DFT results

DFT (PBEsol) run on HfGe2Si3N8 (Cm) finished: mass per unit volume = 6.336 g/cm³, average nearest-neighbour interatomic distance = 1.870 Å, unit-cell parameter a = 9.957 Å, b-axis lattice constant = 5.775 Å, unit-cell edge length c = 5.789 Å, conventional unit-cell parameter β = 125.0 °
DFT (PBEsol) run on ordered GaSb0.25P0.75 (P-43m) finished: mass per unit volume = 4.651 g/cm³, average nearest-neighbour interatomic distance = 2.410 Å, unit-cell parameter a = 5.606 Å, mean separation ⟨d⟩ between phosphorus and its 4 closest neighbors = 2.390 Å, mean separation ⟨d⟩ between antimony and its 4 closest neighbors = 2.550 Å
r2SCAN meta-GGA run on La2Zn6Pb3Si (lanthanum zinc lead silicide) (P-6m2) finished: mass per unit volume = 8.095 g/cm³, average nearest-neighbour interatomic distance = 2.821 Å, unit-cell parameter a = 5.903 Å, unit-cell edge length c = 8.971 Å, mean separation ⟨d⟩ between silicon and its 6 closest neighbors = 2.626 Å, mean separation ⟨d⟩ between lead and its 6 closest neighbors = 2.884 Å
DFT-LDA run on Sn2SiGeO8 (Immm) finished: mass per unit volume = 6.362 g/cm³, average nearest-neighbour interatomic distance = 1.850 Å, unit-cell parameter a = 5.985 Å, b-axis lattice constant = 6.317 Å, unit-cell edge length c = 6.436 Å, mean separation ⟨d⟩ between germanium and its 6 closest neighbors = 1.909 Å
DFT (PBEsol) run on YScSi3N4O3 (Cmm2) finished: mass per unit volume = 3.956 g/cm³, average nearest-neighbour interatomic distance = 1.775 Å, unit-cell parameter a = 10.53 Å, b-axis lattice constant = 10.70 Å, unit-cell edge length c = 4.801 Å, mean separation ⟨d⟩ between yttrium and its 9 closest neighbors = 2.532 Å
DFT (PBEsol) run on ordered Mg0.75Cd0.25O (Pm-3m) finished: mass per unit volume = 4.875 g/cm³, average nearest-neighbour interatomic distance = 2.198 Å, unit-cell parameter a = 4.396 Å, mean separation ⟨d⟩ between cadmium and its 6 closest neighbors = 2.198 Å, mean separation ⟨d⟩ between magnesium and its 6 closest neighbors = 2.198 Å
DFT (PBEsol) run on ordered Sn0.75Ge0.25F2 (C2) finished: mass per unit volume = 4.752 g/cm³, average nearest-neighbour interatomic distance = 2.068 Å, unit-cell parameter a = 7.012 Å, b-axis lattice constant = 7.131 Å, unit-cell edge length c = 8.123 Å, conventional unit-cell parameter β = 92.15 °
r2SCAN meta-GGA run on Al8AsPSb6 (Amm2) finished: mass per unit volume = 3.990 g/cm³, average nearest-neighbour interatomic distance = 2.548 Å, unit-cell parameter a = 8.542 Å, b-axis lattice constant = 8.523 Å, unit-cell edge length c = 12.03 Å, mean separation ⟨d⟩ between phosphorus and its 4 closest neighbors = 2.436 Å